We ran PBE+D3(BJ) on a sheet of Sn2GeSSe5 [Cm] (2 layers) (remark: doubtful) and found that its electron affinity (EA) is 5.55 eV.